{"compound": "Ni1 P2 Y1(100) surface", "space_group": "I-4m2, No. 119", "system": "9.4 Å thick", "method": "r2SCAN", "surface energy σ [J m-2]": 1.69}